According to revTPSS, RuRh₃ (No. 221) has a density of states N(E) averaged over approximately E_F ± 0.4 eV of 1.240 states/eV per atom.

At the HSE06 level, the (100) face of SrCu₂Si₂ (No. 139) (8.3 Å slab) shows a theoretical E_gap of 0.0 eV.

According to HSE06, the (010) face of In₅N₂AsSb₂ (No. 8) (4.0 Å slab) has an electron affinity of 3.4 eV.

According to vdW-DF2, Bi_Se (next to 3 Sn) in a sheet of Sn₃TeSe₈ (substitution level 1/24) (remark: doubtful) has an electron work function of 6.2 eV.